{"formula": "La2Pb2SO3Cl2", "sg": "Pm", "xc": "r2SCAN+rVV10", "heat of formation [eV per atom]": -2.34}